Compound & Space group & Method & d$_{avg}$ (Br site to first-shell neighbours) [Å] \\
\hline
CsRbHOBr & Cm & PBEsol & 2.861 \\
Li$_2$PbBr$_4$ & C2/m & r²SCAN & 2.556 \\